DFT results

| Compound | Case | Theory | Remark | Result |
|---|---|---|---|---|
| cyclo[CH(SiI₃)CHCHCHCH]* -> cyclo[CH(SiI₂)CHCHCHCH]* + I* on Si-terminated CoSi₂(111) | - | RPBE//rev-vdW-DF2 | the reactant is unbound in this method, so this means little | activation energy (E_a) relative to the adsorbed reactant state 0.64 eV |
| reaction MoCp2* → Mo(cyclo[CCHCHCHCH])(Cp)* + H* on Si-terminated tetragonal MoSi2(112) | - | rev-vdW-DF2 | this method missed its lab check; the barrier may be too low, as DFT didn't follow the whole path | activation energy (E_a) relative to the adsorbed reactant state 1.37 eV |
| the reaction CHCHC* → CHC* + CH* on Al/Sc-terminated Al3Sc(111) | - | r2SCAN+rVV10//rev-vdW-DF2 | the same calculation in rev-vdW-DF2 missed its lab check; the saddle has no imaginary mode on a rigid slab | activation energy (E_a) relative to the adsorbed reactant state 1.39 eV |
| the reaction Al(CH3)2F* → Al(CH3)2* + F* on Rh(211) | - | rev-vdW-DF2 | this method missed its lab check; the barrier may be far too high, as the path may not begin at the reactant's lowest pose | activation energy (E_a) relative to the adsorbed reactant state 1.32 eV; saddle-point energy with respect to the gaseous reactant -1.02 eV |
| CNH₂(ads) → NH₂(ads) + C(ads) on mixed-terminated (N/Ti) TiN(100) | - | r2SCAN+rVV10//rev-vdW-DF2 | the same calculation in rev-vdW-DF2 missed its lab check | activation energy (E_a) relative to the adsorbed reactant state 0.59 eV |
| CCCC(ads) → CCC(ads) + C(ads) on Ir(111) | - | optB88-vdW//rev-vdW-DF2 | the same calculation in rev-vdW-DF2 missed its lab check | activation energy (E_a) relative to the adsorbed reactant state 1.16 eV |
| the reaction P2* → 2 P* on Si-terminated Mo3Si(110) | - | r2SCAN+rVV10//rev-vdW-DF2 | the same calculation in rev-vdW-DF2 missed its lab check; a bond is so stretched that an adsorbate may be little more than its pieces | activation energy (E_a) relative to the adsorbed reactant state 0.26 eV |
| the reaction CH3N(CH3)CH2CHN(CH2)CH3* → CH3N(CH3)CH2CHN(CH)CH3* + H* on Al/Co-terminated CoAl(110) | - | rev-vdW-DF2 | this method missed its lab check | activation energy (E_a) relative to the adsorbed reactant state 0.51 eV |
| WF₂* → WF* + F* on W(110) | - | rev-vdW-DF2 | this method missed its lab check | activation energy (E_a) relative to the adsorbed reactant state 0.71 eV |
| CH₃C(CH₃)N* → CH₃C(CH₂)N* + H* on Mo(111) | - | r2SCAN+rVV10//rev-vdW-DF2 | the same calculation in rev-vdW-DF2 missed its lab check | activation energy (E_a) relative to the adsorbed reactant state 0.47 eV |
| H₂* dissociation into 2 H* on the Al/Rh-terminated RhAl(110) surface | - | optB88-vdW//rev-vdW-DF2 | the same calculation in rev-vdW-DF2 missed its lab check; it probably has a faster way to split | activation energy (E_a) relative to the adsorbed reactant state 0.03 eV; saddle-point energy with respect to the gaseous reactant -0.38 eV |
| SiI₂CH₃ dissociation into CH₃ and SiI₂ on the Si-terminated (011) surface of PtSi (lattice axes b < a < c) | - | RPBE//rev-vdW-DF2 | - | activation energy (E_a) relative to the adsorbed reactant state 1.52 eV |
| the reaction chain-C6* → 2 CCC* on Al/Ir-terminated IrAl(110) | chain-C6: a chain of bare carbon atoms | rev-vdW-DF2 | this method missed its lab check | activation energy (E_a) relative to the adsorbed reactant state 1.81 eV |
| the reaction CCHCCHCHCC* → CCHCHCCHC* + C* on Ru(0001) | - | rev-vdW-DF2 | this method missed its lab check | activation energy (E_a) relative to the adsorbed reactant state 1.12 eV |
| N(CH₃)₂ transfer from adsorbed AlH(N(CH₃)₂) to the Al-terminated RuAl(100) surface (leaving adsorbed AlH) | - | r2SCAN+rVV10//rev-vdW-DF2 | the same calculation in rev-vdW-DF2 missed its lab check | activation energy (E_a) relative to the adsorbed reactant state 1.36 eV |
| the reaction SiHCH2CHCH2* → CH2CHCH2* + SiH* on Si-terminated IrSi(011) (axes b < a < c) | - | r2SCAN+rVV10//rev-vdW-DF2 | the same calculation in rev-vdW-DF2 missed its lab check | activation energy (E_a) relative to the adsorbed reactant state 0.86 eV |